Simulation summary

HgZn2CdSSe3 [Cm], +0.75% biaxial strain in the (001) plane | r2SCANh | calculated minimum direct energy gap: 1.321 eV
BaAgBSe3 [C2/m, no. 12], at 6 GPa | SG4 | calculated minimum direct energy gap: 0.529 eV